Computed values

Formula, System, Theory, Remark, Result
amorphous SiO2 with 4.1 OH per nm², "band of the bend of CH bonded to two C (the 3rd highest in wavenumber of 6 such; 2 modes per cell) at the reacting site after the step O-H* + SiPh(OMe)3 → O-SiPh(OMe)2* + MeOH, 1.5 nm² cell", GGA-PBEsol, "such values missed their lab check in r2SCAN+rVV10; one small patch, and a learned potential made the glass; the product may have lower forms", harmonic wavenumber (intensity-weighted mean) 1142 cm-1
diamond cubic Si, "Ni_i-B_Si associate, charge -1, C3v symmetry, local vibrational mode: the only one found about its light atoms", HSE06 at r²SCAN's lattice, further local modes may be missing, "harmonic wavenumber (64-site cell, one k-point) 746 cm-1"